Within DD-PBE0 on HSE06 geometries, the (Sc<sub>Al</sub>–B<sub>Al</sub>) defect complex in AlN (charge -1, spin 1/2, about C1 symmetry, nucleus: Al with 4 N at 1.82 to 1.90 Å, 3.25 Å from the atom with the most spin) (remark: the isotropic part lacks core polarization) is found to have an isotropic ²⁷Al HFCC of 55.4 MHz and a ²⁷Al dipolar hyperfine coupling b (A<sub>∥</sub> = a<sub>iso</sub> + 2b) of 2.03 MHz.